Calculated properties

DFT-r2SCAN gives Al_Cu at the (211) twin boundary in θ-CuAl2 (distance to GB plane 2.8 Å, Cu substituted, Γ = 1/0.74 nm⁻² (antisite atoms)) (remark: not checked against measurements) an energy change on moving the solute from a substitutional site in bulk CuAl2 to the segregation site of 0.19 eV.